Computed values

Compound	Functional	Remark	eWF [eV]
crystalline W3TiC4/Al2O3 stack	r²SCAN	a learned potential made the glass; this method failed its lab check	4.067
crystalline OsW/Al2O3 stack, with 7 O/nm² at the interface	r²SCAN	a learned potential made the glass; this method failed its lab check	5.469
crystalline Zr3Ti on amorphous HfO2 with 2 O/nm² between them	r²SCAN	a learned potential made the glass; this method failed its lab check	3.510
crystalline MoAlN2 on amorphous HfSiO4 with 7 O/nm² between them	r²SCAN	a learned potential made the glass; this method failed its lab check	5.179
crystalline Ag3Ni/Al2O3 stack, with 4.5 O/nm² at the interface	r²SCAN	a learned potential made the glass; this method failed its lab check	5.979
largely disordered AuZr/HfO2 stack, with 4.5 O/nm² at the interface	r²SCAN	a learned potential made the glass; this method failed its lab check	3.764
Ni3Ir/HfO2 stack	r²SCAN	a learned potential made the glass; this method failed a lab check: effective work function on HfO₂	4.410
CdCr on amorphous Al2O3	r²SCAN	a learned potential made the glass; this method failed a lab check: effective work function on HfO₂	3.930
crystalline HfZr/Al2O3 stack, with 7 O/nm² at the interface	r²SCAN	a learned potential made the glass; this method failed its lab check	3.500
crystalline Tc3Pt on amorphous HfO2 with 7 O/nm² between them	r²SCAN	a learned potential made the glass; this method failed its lab check	5.314
largely disordered Ba/HfO2 stack, with 2 O/nm² at the interface	r²SCAN	a learned potential made the glass; this method failed its lab check	3.329
Sn3Ti/ZrO2 stack	r²SCAN	a learned potential made the glass; this method failed a lab check: effective work function on HfO₂	4.076
Os3Be on amorphous Al2O3	r²SCAN	a learned potential made the glass; this method failed a lab check: effective work function on HfO₂	4.269
MnSi3 on amorphous ZrO2	r²SCAN	a learned potential made the glass; this method failed a lab check: effective work function on HfO₂	3.970
W3Os/HfO2 stack	r²SCAN	a learned potential made the glass; this method failed a lab check: effective work function on HfO₂	4.100
largely disordered La3Cd on amorphous ZrO2	r²SCAN	a learned potential made the glass; this method failed its lab check	3.446